DFT results

α-quartz SiO₂(10-10) at 7.6 vicinal silanol groups/nm², etch step (*O)3SiF + HCl(g) → (*O)2SiClF + *OH (HCl breaking the Si-O back bond), in-plane cell area of 1.31 nm² by r2SCAN+rVV10 -> vacuum-aligned HOMO level of the starting slab -8.35 eV, slab LUMO energy vs. vacuum before the reaction step -2.05 eV, μ⊥(TS) − μ⊥(initial surface) per cell, positive toward the vacuum -0.33 e Å
Ge(111), with one H on each top Ge atom, etch step (*Ge)GeH2F + H2O(g) → *GeH + GeH2F(OH)(g) (H2O breaking the last Ge-Ge back bond), 1.25 nm² cell by r2SCAN+rVV10 (remark: its k-points omit Γ, so the gap may be too wide) -> vacuum-aligned HOMO level of the starting slab -4.82 eV, slab LUMO energy vs. vacuum before the reaction step -3.34 eV, E_HOMO of the reacted slab (E_vac = 0, any gas product removed) -4.69 eV
amorphous Si2N2O with 1.7 NH2, 3.4 OH and 3.4 NH per nm², etch step (*N)(*O)2Si(OH) + H2O(g) + H2O(g) → (*N)(*O)Si(OH)2 + *OH + H2O(g) (H2O breaking the Si-O back bond, with a second H2O as the proton's relay), at the Si that starts bonded to O at 1.62, O at 1.63, O at 1.63 and N at 1.71 Å, whose 1.63 Å bond breaks, 1.18 nm² cell by r2SCAN+rVV10 (remark: its edge-sharing tetrahedra may be unusually reactive; one patch of a glass that a learned potential made; one site of one small amorphous model; the surface is metastable, as it has a lower form) -> E_HOMO of the reacted slab (E_vac = 0, any gas product removed) -5.46 eV, E_LUMO − E_vac of the slab (after the step, any gaseous product desorbed) -1.09 eV, dipole moment change Δμz per cell (z pointing out of the surface, after minus before the step, any volatile product removed) 0.19 e Å
hydroxylated α-Al2O3(0001), with 15.3 bridging OH per nm², reaction O-Al(iBu)2* + H2O → O-Al(iBu)(OH)* + isobutane (co-reactant's ligand exchange; following O-H* + Al(iBu)3 → O-Al(iBu)2* + isobutane; the grafted Al is bonded to one O and one OH of the surface), 1.37 nm² cell by r2SCAN+rVV10 -> post-reaction HOMO level of the slab relative to E_vac (any gaseous by-product removed) -5.54 eV, E_LUMO of the reacted slab vs. vacuum (any gas-phase product removed) -0.91 eV, change in slab dipole per cell along the outward normal from before to after the step, once any volatile product has left 0.22 e Å